Simulation summary

InGaZnO₄ (amorphous), O atom (bonded to 1 In, 1 Ga and 1 Zn; 3.26 Å from the defect) at an O vacancy (charge +2; the missing O was bonded to 2 In, 1 Ga and 1 Zn; nearest metals Ga at 2.1 Å, In at 2.4 Å, Zn at 2.6 Å, In at 2.8 Å and Zn at 3.2 Å) / r²SCAN (remark: such values missed their lab check; a learned potential made the glass; includes a lasting rearrangement of the glass) / quadrupole coupling C_Q of ¹⁷O: 5.48 MHz / field-gradient asymmetry η: 0.45